Crystal, Symmetry, Method, r2SCAN work of adhesion to Ag(111) [J m-2], r2SCAN interface energy with Ag(111) [J m-2], r2SCAN wetting ratio with Ag(111)
trigonal strontium zincate, P3121, r2SCAN meta-GGA, 0.67, 1.20, 0.37